r2SCAN+rVV10 gives a film of W (100) (Im-3m) on AlF3 (01-12) (R-3c) a closest atomic contact across the interface of 2.05 Å and an interface dipole of -1.66 eV.
r2SCAN+rVV10 gives P-4m2 CdZnTe2(112) [zincblende (110)] on P-3m1 PtS2(0001) an ideal work of separation (W_sep) of 0.217 J/m^2, a closest atomic contact across the interface of 3.41 Å and an interface dipole of -0.230 eV.